crystal	space group	method	remark	magnetic moment [μB/atom]
Tc2As3	P-1	HSE06	-	0.0
barium nickel telluride (Ba3NiTe4)	Cmcm	r²SCAN	the magnetic order is undecided	0.0
manganese aluminum germanide (Mn2AlGe2)	P4/nmm	r²SCAN	-	0.0
Sc3O5	P1	r²SCAN	-	0.0
calcium cadmium bromide (CaCd2Br6)	P-31m	r²SCAN	-	0.0
GeW2O7	P21	r²SCAN+U+rVV10	-	0.0
scandium indium selenide (Sc3InSe4)	C2/m	r²SCAN+rVV10	-	0.0
manganese iron fluoride (MnFeF6)	P-3	r²SCAN+U	-	0.3
rhodium fluoride (Rh3F4)	P1	r²SCAN	the magnetic order is undecided	0.0
CoSnSi2	P-3m1	r²SCAN	-	0.0
CoRhBi	P4/nmm	r²SCAN+rVV10	-	0.8
YbZnCl5	C2/m	r²SCAN	-	0.0
copper molybdenum oxide (Cu2MoO3)	P21/m	r²SCAN	-	0.0
Ir2RuTi2SiO12	Cmmm	r²SCAN+U	-	0.0
lanthanum scandium nitride (La2ScN3)	P1	r²SCAN	-	0.0
silver gallium tin oxide (Ag3GaSnO5)	I4mm	r²SCAN+rVV10	-	0.0
AgSn2Bi3 intermetallic	R-3m	r²SCAN+rVV10	-	0.0
silver platinum selenide (AgPtSe2)	P21/m	r²SCAN+rVV10	-	0.0
indium germanide (In3Ge2)	P-3m1	r²SCAN	-	0.0
CrMnOF2	P1	r²SCAN+U	-	0.0
CoRu3 intermetallic	P-3m1	r²SCAN	the magnetic order is undecided	0.0
ZnFe2S4	Pmn21	r²SCAN	-	0.0
VCu2Zn intermetallic	P4/m	r²SCAN	-	0.0
cuprite-type aurous oxide	-	r²SCAN+rVV10	-	0.0